Simulation summary

RPBE predicts that a single Mo adatom on the Cu(100) surface alloy with 25 at.% Ag in the outermost layer (remark: the same calculation in r2SCAN+rVV10 missed its lab check on metal adatoms; the adatom is metastable, as it's lower once it enters or rearranges the surface; the added element's arrangement is assumed) has an adsorption energy from the free atom (negative if bound) of -2.004 eV.
RPBE predicts that a homoepitaxial W adatom on W(110) under 1.5% biaxial compressive strain (remark: the same calculation in r2SCAN+rVV10 missed its lab check on metal adatoms) has an adsorption energy from the free atom (negative if bound) of -6.420 eV.